Computed values

elementary step *H2O + *O → 2 *OH over Pt(111) by rev-vdW-DF2 -> breaking O-H bond distance at the TS 1.18 Å, length of the forming H-O bond in the transition state 1.24 Å, abs(ν_imag) at the TS, rigid slab 647 cm-1, net adsorbate charge at the transition state from Bader analysis -0.67 e, zero-point energy contribution to the forward activation barrier -0.08 eV
2-atom rhodium cluster on the α-cristobalite SiO2(101) surface functionalized with 4.9 Si-CH3 groups/nm², unreacted with the surface by PBEsol (remark: the same calculation in r2SCAN+rVV10 missed its lab check; rests on an intact structure that is metastable against reacting with the surface) -> energy of the heaped or upright form less the flat-lying form 1.03 eV
an isolated pair of neutral Re and Pb atoms, lowest electronic state found, classical scattering by the repulsive part of the potential, Re striking Pb at rest, by laboratory energy by scalar-relativistic r2SCAN (remark: not checked against measurements) -> cross-section for nuclear stopping at an energy of 190 eV 572 eV Å², cross-section for nuclear stopping at an energy of 570 eV 1120 eV Å², cross-section for nuclear stopping at an energy of 1899 eV 2200 eV Å², cross-section for nuclear stopping at an energy of 5696 eV 3840 eV Å²
H-covered Si(001)-2×1, reaction GeH4(g) + H* → GeH3* + H2(g) (exchange with a surface group; the molecule's Ge atom gives one of its own H atoms to the leaving group, and takes the surface's) at a surface Ge atom next to Si, 2.36 nm² cell by ωB97M-V//r2SCAN+rVV10 (remark: not checked against measurements) -> adsorption energy before reaction (negative if bound) -0.27 eV, reaction energy from separated reactants to separated products -0.39 eV, product-complex energy relative to the separated reactants (products adsorbed, not yet desorbed) -0.42 eV, desorption energy of the gaseous product 0.03 eV
clean Si(001)-2×1, with one C atom in the nearest like top site that isn't bonded to the site, reaction GeH4(g) → GeH3* + H* (dissociative adsorption) at the two atoms of one dimer (bare Si and bare Si), 2.36 nm² cell by HSE06-D3(BJ)//r2SCAN+rVV10 (remark: not checked against measurements) -> adsorption energy before reaction (negative if bound) -0.50 eV, E(product) − E(separated reactants) -2.48 eV
substitutional fluorine impurity (F_O) in amorphous In-Ga-Zn-O of composition In:Ga:Zn = 3:1:1, at an O site originally bonded to In at 2.09 Å, In at 2.12 Å, In at 2.15 Å, Fermi level at the conduction band minimum, against ½F2 and ½O2 by HISS (remark: a learned potential made the glass; not checked against measurements; one site in one model) -> E_f (q = +1) -1.43 eV
La,Ce-codoped t-ZrO2 (P42/nmc) with 12.5% La and 6.25% Ce on the cation sublattice and 3.12% of O sites vacant for charge compensation, stress-free, one quasi-random Zr26La4Ce2O62 cell by r²SCAN (remark: the same calculation in r2SCAN+rVV10 missed its lab check; the polar phase is strongly distorted; the tetragonal cell is distorted, and is tetragonal only on average) -> total energy relative to the ferroelectric orthorhombic phase (Pca21) -17.7 meV per formula unit
reaction Ru(EtCp)(dmpd)* → Ru(CH3C(CH2)CHC(CH2)CH2)(EtCp)* + H* on Ru(10-15), dmpd: 2,4-dimethylpentadienyl by RPBE//rev-vdW-DF2 (remark: this method puts whole depositions too far uphill) -> ΔE_r (each adsorbed species calculated separately) -0.56 eV